Computed values

Within HSE06, Ag₃Pt (No. 139) is found to have a calculated band gap of 0.00 eV.
Within HSE06+D3(BJ), LiS₈ (No. 2) (3 GPa) is found to have a calculated band gap of 0.00 eV.
cubic zinc sulphide was studied in GGA-PBEsol, where its calculated band gap equals 2.09 eV. Measurements on it find a band gap of 3.7 eV (zinc blende).
CaGeO3 (R-3) was studied in PBE0, where its calculated band gap equals 6.57 eV.
Within B1WC, ZrMo₂O₈ (zirconium molybdate) (No. 31) ((001) in-plane biaxial strain of -0.8%) is found to have a calculated band gap of 4.55 eV.
ordered Mg₀.₅Zn₀.₅Y (No. 225) was studied in GGA-PBEsol, where its calculated band gap equals 0.00 eV.
Within HISS, MgHf₂Rh (No. 99) (6 GPa) is found to have a calculated band gap of 0.00 eV.
Sn7C (Pmm2) (+0.75% uniaxial strain along [001]) was studied in MS2, where its calculated band gap equals 0.00 eV.